Calculated properties

Crystal & System & Method & Remark & Change in the electrostatic potential discontinuity, top-side minus bottom-side vacuum [mV] & Half the magnitude of the change in 2D out-of-plane polarization on switching [pC/m] \\
\hline
bilayer of GaSe-type Ga2SSe (Se-Ga-Ga-S from the bottom) on PtSe2 sliding from AbC AccA to AbC BaaB stacking & sites labeled bottom to top, uppercase for anions and lowercase for cations, strained to the same lattice parameter & HSE06-D3(BJ) on r2SCAN+rVV10 geometries & not checked against measurements; rough at this method's coarser settings & -90.5 & 0.401 \\
bilayer of H-MoSeTe (Se-Mo-Te from the bottom) sliding from AbA BcB to AbA CaC stacking & stacking written from the bottom layer up, anion sites capitalized & HSE06-D3(BJ) on r2SCAN+rVV10 geometries & not checked against measurements & 98.9 & 0.438 \\
a bilayer of α-In2Se3-type In2Te3 (fourfold side down) sliding from AbBcA BaAcB to AbBcA CbBaC stacking & sites lettered from the bottom, anions in capitals & rev-vdW-DF2 & not checked against measurements; rough, as the gap is nearly or fully closed; a layer's own planes slip at some shifts, so it may keep its form only by symmetry & -37.0 & 0.164 \\
bilayer of GaSe-type GaInS2 (S-In-Ga-S from the bottom) on PtSe2 sliding from AbC AbbA to AbC BccB stacking & sites labeled bottom to top, uppercase for anions and lowercase for cations, strained to the same lattice parameter & HSE06-D3(BJ) on r2SCAN+rVV10 geometries & not checked against measurements & -69.8 & 0.309 \\